r2SCAN+SOC predicts that Ti6O11(OH)2 (space group C2/m) has a valence spin splitting of 0.00 meV, a valence spin splitting coefficient α of 0.00 eV Å, a conduction spin splitting of 0.00 meV and a conduction spin splitting coefficient α of 0.00 eV Å.
r2SCAN+rVV10 predicts that Cs2Mg2BiSb (space group P4mm) has a mean Bader charge (Cs) of 0.68 e, a mean Bader charge (Mg) of 1.52 e, a mean Bader charge (Bi) of -2.16 e and a mean Bader charge (Sb) of -2.22 e.
r2SCAN+rVV10 gives C15H16N2 (space group P-1) an energy above hull of 139 meV/atom, a cohesive energy of 4.97 eV/atom and a density of 1.28 g/cm³.
r2SCAN predicts that LaNi2Ga (space group R-3m) has an electrons per atom (filled shells, La 5d) of 2.2, a band centre from the Fermi level (filled shells, La 5d) of -2.47 eV, an electrons per atom (filled shells, La 4f) of 0.2, a band centre from the Fermi level (filled shells, La 4f) of -1.76 eV, an electrons per atom (filled shells, Ni 3d) of 8.9 and a band centre from the Fermi level (filled shells, Ni 3d) of -1.97 eV.
r2SCAN predicts that NaScNp2O8 (space group Cmmm) has an electron mass (along c) of 1.9 m_e and an electron mass (along b) of 11 m_e.
r2SCAN+rVV10 gives C17H15ClO3S (space group P-1) an electrons per atom (filled shells, C 2p) of 2.8, a band centre from the valence band top (filled shells, C 2p) of -4.72 eV, an electrons per atom (filled shells, H 1s) of 0.7, a band centre from the valence band top (filled shells, H 1s) of -5.21 eV, an electrons per atom (filled shells, O 2p) of 4.6 and a band centre from the valence band top (filled shells, O 2p) of -4.07 eV.
r2SCAN predicts that HfRuGe2 (space group Pbam) has a mean Bader charge (Hf) of 1.59 e, a mean Bader charge (Ru) of -0.68 e and a mean Bader charge (Ge) of -0.45 e.
r2SCAN gives Sc4CuAu2Ga (space group R-3m) a volume of 19 Å³ per atom.
r2SCAN+rVV10 predicts that HgBiSb (space group I4mm) has a wavelength (dip in reflectance) of 400 nm and a reflectance (dip in reflectance) of 49 %.
r2SCAN predicts that ScPd2Cu (space group Fm-3m) has an electrons per atom (filled shells, Sc 3d) of 1.7, a band centre from the Fermi level (filled shells, Sc 3d) of -3.07 eV, an electrons per atom (filled shells, Pd 4d) of 9.4, a band centre from the Fermi level (filled shells, Pd 4d) of -3.58 eV, an electrons per atom (filled shells, Cu 3d) of 9.8 and a band centre from the Fermi level (filled shells, Cu 3d) of -2.55 eV.
r2SCAN predicts that Ca2ZnRhO6 (space group P21/c) has a volume of 11 Å³ per atom.
r2SCAN+U gives RaFeF6 (space group C2/m) a volume of 15 Å³ per atom.
r2SCAN gives CaCu6Ga6 (space group Immm) an elastic constant (C11) of 176 GPa, an elastic constant (C12) of 68.5 GPa, an elastic constant (C13) of 73.6 GPa, an elastic constant (C22) of 224 GPa, an elastic constant (C23) of 51.3 GPa and an elastic constant (C33) of 203 GPa.
r2SCAN gives Rb2CuClF3 (space group Aea2) a volume of 21 Å³ per atom.
r2SCAN predicts that TiNbB4 (space group Immm) has a resistivity times mean free path along worst axis of 9.54 ×10⁻¹⁶ Ω m².
r2SCAN+SOC predicts that Rb5H4Cl (space group Immm) has a valence spin splitting of 0.00 meV, a valence spin splitting coefficient α of 0.00 eV Å, a conduction spin splitting of 0.00 meV and a conduction spin splitting coefficient α of 0.00 eV Å.